Pd2SnBi in Pmmn, no. 59 by r²SCAN -> absorption cross section per unit volume of a small sphere in water from 400 to 700 nm 20 μm²/μm³, absorption cross section per unit volume of a small sphere in water from 700 to 1350 nm 3.0 μm²/μm³
Nd5Si3C in P63/mcm, no. 193 by r²SCAN -> absorption cross section per unit volume of a small sphere in water from 400 to 700 nm 16 μm²/μm³, absorption cross section per unit volume of a small sphere in water from 700 to 1350 nm 6.5 μm²/μm³
Ba2ScTaSe6 in R-3m, no. 166 by r2SCAN+rVV10 -> absorption cross section per unit volume of a small sphere in water from 400 to 700 nm 14 μm²/μm³, absorption cross section per unit volume of a small sphere in water from 700 to 1350 nm 4.6 μm²/μm³
CdBiSb in P1 by r2SCAN+rVV10 -> absorption cross section per unit volume of a small sphere in water from 400 to 700 nm 9.8 μm²/μm³, absorption cross section per unit volume of a small sphere in water from 700 to 1350 nm 2.5 μm²/μm³
Mg8Zn3Ga2 in Cmmm, no. 65 by r²SCAN -> absorption cross section per unit volume of a small sphere in water from 400 to 700 nm 11 μm²/μm³, absorption cross section per unit volume of a small sphere in water from 700 to 1350 nm 4.8 μm²/μm³
SrAuZn in P-6m2, no. 187 by r²SCAN -> absorption cross section per unit volume of a small sphere in water from 400 to 700 nm 23 μm²/μm³, absorption cross section per unit volume of a small sphere in water from 700 to 1350 nm 9.4 μm²/μm³
TbNiGa in Pnma, no. 62 by r²SCAN -> absorption cross section per unit volume of a small sphere in water from 400 to 700 nm 18 μm²/μm³, absorption cross section per unit volume of a small sphere in water from 700 to 1350 nm 5.9 μm²/μm³
Ca2Ag5Zn2 in P4/mmm, no. 123 by r²SCAN -> absorption cross section per unit volume of a small sphere in water from 400 to 700 nm 26 μm²/μm³, absorption cross section per unit volume of a small sphere in water from 700 to 1350 nm 2.3 μm²/μm³
Sc4NiZnGa2 in R-3m, no. 166 by r²SCAN -> absorption cross section per unit volume of a small sphere in water from 400 to 700 nm 14 μm²/μm³, absorption cross section per unit volume of a small sphere in water from 700 to 1350 nm 7.1 μm²/μm³
Au2BiSb3 in R-3, no. 148 by r2SCAN+rVV10 -> absorption cross section per unit volume of a small sphere in water from 400 to 700 nm 9.8 μm²/μm³, absorption cross section per unit volume of a small sphere in water from 700 to 1350 nm 3.6 μm²/μm³
Ag2AlS3 in Imm2 by r²SCAN -> absorption cross section per unit volume of a small sphere in water from 400 to 700 nm 3.9 μm²/μm³, absorption cross section per unit volume of a small sphere in water from 700 to 1350 nm 20 μm²/μm³
La2MgSi3 in Fmmm, no. 69 by r²SCAN -> absorption cross section per unit volume of a small sphere in water from 400 to 700 nm 16 μm²/μm³, absorption cross section per unit volume of a small sphere in water from 700 to 1350 nm 6.7 μm²/μm³
MgPtGe2 in Cmcm, no. 63 by r²SCAN -> absorption cross section per unit volume of a small sphere in water from 400 to 700 nm 12 μm²/μm³, absorption cross section per unit volume of a small sphere in water from 700 to 1350 nm 4.6 μm²/μm³
Ru2Rh4Pd in R-3m by r²SCAN -> absorption cross section per unit volume of a small sphere in water from 400 to 700 nm 6.5 μm²/μm³, absorption cross section per unit volume of a small sphere in water from 700 to 1350 nm 1.3 μm²/μm³
C40 NbSi2 in P6422, no. 181 by r²SCAN -> absorption cross section per unit volume of a small sphere in water from 400 to 700 nm 7.0 μm²/μm³, absorption cross section per unit volume of a small sphere in water from 700 to 1350 nm 3.1 μm²/μm³
V4Cr3Co in Pmmm by r²SCAN -> absorption cross section per unit volume of a small sphere in water from 400 to 700 nm 7.9 μm²/μm³, absorption cross section per unit volume of a small sphere in water from 700 to 1350 nm 4.2 μm²/μm³
Sr2AuSb2 in C2/m, no. 12 by r2SCAN+rVV10 -> absorption cross section per unit volume of a small sphere in water from 400 to 700 nm 13 μm²/μm³, absorption cross section per unit volume of a small sphere in water from 700 to 1350 nm 2.9 μm²/μm³
MgZr2Pd2Zn2 in C2/m, no. 12 by r²SCAN -> absorption cross section per unit volume of a small sphere in water from 400 to 700 nm 20 μm²/μm³, absorption cross section per unit volume of a small sphere in water from 700 to 1350 nm 5.2 μm²/μm³
MnNi2ZnN in P4/mmm, no. 123 by r²SCAN -> absorption cross section per unit volume of a small sphere in water from 400 to 700 nm 15 μm²/μm³, absorption cross section per unit volume of a small sphere in water from 700 to 1350 nm 7.2 μm²/μm³
Ca3Sn2N2 in I4/mmm, no. 139 by r²SCAN -> absorption cross section per unit volume of a small sphere in water from 400 to 700 nm 24 μm²/μm³, absorption cross section per unit volume of a small sphere in water from 700 to 1350 nm 8.4 μm²/μm³
Tl6SeO12 in R-3 by r²SCAN -> absorption cross section per unit volume of a small sphere in water from 400 to 700 nm 6.2 μm²/μm³, absorption cross section per unit volume of a small sphere in water from 700 to 1350 nm 2.0 μm²/μm³
Sc3Zn in Immm, no. 71 by r²SCAN -> absorption cross section per unit volume of a small sphere in water from 400 to 700 nm 20 μm²/μm³, absorption cross section per unit volume of a small sphere in water from 700 to 1350 nm 7.0 μm²/μm³
Li2AgSn in F-43m, no. 216 by r²SCAN -> absorption cross section per unit volume of a small sphere in water from 400 to 700 nm 29 μm²/μm³, absorption cross section per unit volume of a small sphere in water from 700 to 1350 nm 3.2 μm²/μm³
TiSnS2 in R-3m, no. 166 by r²SCAN -> absorption cross section per unit volume of a small sphere in water from 400 to 700 nm 27 μm²/μm³, absorption cross section per unit volume of a small sphere in water from 700 to 1350 nm 7.2 μm²/μm³
ordered Hf0.2Ti0.8Se2 in P-3m1, no. 164 by r2SCAN+rVV10 -> absorption cross section per unit volume of a small sphere in water from 400 to 700 nm 15 μm²/μm³, absorption cross section per unit volume of a small sphere in water from 700 to 1350 nm 3.6 μm²/μm³
Hf4C3P in R-3m, no. 166 by r²SCAN -> absorption cross section per unit volume of a small sphere in water from 400 to 700 nm 14 μm²/μm³, absorption cross section per unit volume of a small sphere in water from 700 to 1350 nm 6.7 μm²/μm³
Ti2Zn2Al in Cmmm by r²SCAN -> absorption cross section per unit volume of a small sphere in water from 400 to 700 nm 17 μm²/μm³, absorption cross section per unit volume of a small sphere in water from 700 to 1350 nm 5.2 μm²/μm³
SrGaN in P4/nmm, no. 129 by r²SCAN -> absorption cross section per unit volume of a small sphere in water from 400 to 700 nm 23 μm²/μm³, absorption cross section per unit volume of a small sphere in water from 700 to 1350 nm 8.6 μm²/μm³
V6AuSb in Pm-3, no. 200 by r²SCAN -> absorption cross section per unit volume of a small sphere in water from 400 to 700 nm 11 μm²/μm³, absorption cross section per unit volume of a small sphere in water from 700 to 1350 nm 3.3 μm²/μm³
Mn3Ga in P4mm by r²SCAN -> absorption cross section per unit volume of a small sphere in water from 400 to 700 nm 17 μm²/μm³, absorption cross section per unit volume of a small sphere in water from 700 to 1350 nm 5.3 μm²/μm³
Hf2CN in R-3m, no. 166 by r²SCAN -> absorption cross section per unit volume of a small sphere in water from 400 to 700 nm 32 μm²/μm³, absorption cross section per unit volume of a small sphere in water from 700 to 1350 nm 7.4 μm²/μm³
Cu3Au-type PdCu3 by r²SCAN -> absorption cross section per unit volume of a small sphere in water from 400 to 700 nm 20 μm²/μm³, absorption cross section per unit volume of a small sphere in water from 700 to 1350 nm 4.9 μm²/μm³